Simulation summary

GeHgI4 [#12] by r2SCAN+rVV10 -> hole mass along the b-axis 0.50 m₀, effective mass of holes at 5° to the a-axis 0.95 m₀, hole effective mass m_h* at 5° from the (001) normal 3.7 m₀
IrSi3As2 [P1] by r2SCAN meta-GGA -> hole effective mass m_h* at 21° to the [111] axis 0.37 m₀, hole effective mass m_h* at 14° to the [1−1−1] axis 0.58 m₀, hole effective mass m_h* at 24° to the [01−1] axis 0.76 m₀
potassium pentavanadate [#157] by r2SCAN meta-GGA -> m* of holes parallel to the (001) plane 2.9 m₀
K2Co3V2O8(OH)2 [C2/m] by r2SCAN+U -> hole mass 2° off the c-axis 6.9 m₀, hole effective mass m_h* at 2° from the (100) normal 44 m₀
Cl5Fr3Mn [#140] by r2SCAN+U+rVV10 -> m* of holes parallel to the (001) plane 2.6 m₀, m_h* (∥ c) 9.8 m₀
MnO6Pb2U [#12] by r2SCAN+U -> hole mass along the b-axis 1.4 m₀, hole mass 3° off the c-axis 1.7 m₀, hole effective mass m_h* at 3° from the (100) normal 11 m₀
AgF3Ni [#62] by r2SCAN+U -> hole mass along the b-axis 12 m₀, m_h* (∥ c) 31 m₀, m*_h,a 40 m₀
I6In2NaTi [#1] by r2SCAN+U+rVV10 -> hole effective mass m_h* at 9° to the [01−1] axis 1.8 m₀, hole effective mass m_h* at 22° from the (100) normal 2.5 m₀, hole effective mass m_h* at 2° to the [111] axis 20 m₀
heptascandium decachloride [#12] by r2SCAN meta-GGA -> hole mass along the b-axis 1.9 m₀
MgTa2Ir3Sb3 [Cc] by r2SCAN meta-GGA -> hole mass 5° off the c-axis 0.72 m₀, hole effective mass m_h* at 5° from the (100) normal 5.9 m₀, hole mass along the b-axis 7.9 m₀
B2K2NpO6 [#166] by r2SCAN meta-GGA -> m* of holes parallel to the (001) plane 17 m₀
Na4Ti5O12 [C2/m] by r2SCAN meta-GGA -> effective mass of holes at 5° to the a-axis 1.8 m₀, hole mass along the b-axis 5.2 m₀, hole effective mass m_h* at 5° from the (001) normal 18 m₀
strontium selenite [#11] by r2SCAN meta-GGA -> m*_h,a 1.2 m₀, hole effective mass perpendicular to the ab plane 4.0 m₀, hole mass along the b-axis 5.7 m₀
As4Cd5Rb2 [#63] by r2SCAN+rVV10 -> m*_h,a 0.19 m₀, hole mass along the b-axis 0.98 m₀, m_h* (∥ c) 1.5 m₀
IK4P21 [#63] by r2SCAN+rVV10 -> m_h* (∥ c) 1.2 m₀, hole mass along the b-axis 1.5 m₀, m*_h,a 3.8 m₀
Bi2AlCrO6 [R3] by r2SCAN+U -> m* of holes parallel to the (001) plane 2.7 m₀, m_h* (∥ c) 46 m₀